Simulation summary

When tetragonal RuAu6Al (space group P4/mmm, No. 123) is calculated with DFT-PBEsol (remark: doubtful), the density of states N(E) averaged over approximately EF ± 0.4 eV is 0.695 states/eV per atom. When Sc8MnCu2 (space group C2/m) is calculated with DFT-PBEsol, the density of states N(E) averaged over approximately EF ± 0.4 eV is 1.074 states/eV per atom.